{"formula": "[VOF₂(H₂O)₃]⁰(aq)", "case": "spin doublet, distorted octahedral coordination", "xc": "ωB97M-V/SMD//B3LYP-D4 with no outer waters", "IAO charge on V [e]": 1.48, "mean IAO charge of the coordinated fluorine atoms [e]": -0.67, "O(oxo) IAO charge [e]": -0.58, "⟨q_IAO⟩ of the H₂O ligands [e]": 0.15, "maximum hydrogen IAO charge [e]": 0.440, "V atomic spin density": 1.08}
{"formula": "[VF₄(H₂O)₂]2− in water", "case": "distorted octahedral, quartet", "xc": "ωB97M-V/SMD//B3LYP-D4 with no outer waters", "IAO charge on V [e]": 1.16, "mean IAO charge of the coordinated fluorine atoms [e]": -0.80, "⟨q_IAO⟩ of the H₂O ligands [e]": 0.03, "maximum hydrogen IAO charge [e]": 0.415, "V atomic spin density": 2.90}